Calculated properties

| crystal | symmetry | theory | result |
|---|---|---|---|
| LaMg₂Ag₄ | I4/mmm, no. 139 | PET-OMAD-S (machine-learned potential) | shear modulus (VRH average) 21.11 GPa; polycrystalline Young's modulus (Hill) 57.02 GPa; elastic stiffness coefficient c11 99.75 GPa; elastic stiffness coefficient c12 63.92 GPa; elastic stiffness coefficient c13 32.09 GPa; elastic stiffness coefficient c33 116.7 GPa |
| pyrite-type GeN₂ | - | r²SCAN | lowest zone-center optical phonon frequency (negative if imaginary) 222.6 1/cm; mean κ_lat (T = 300 K) 78.88 W/m-K; isotropic average of the lattice thermal conductivity tensor at 300 K in the absence of isotopic disorder 88.17 W/m-K |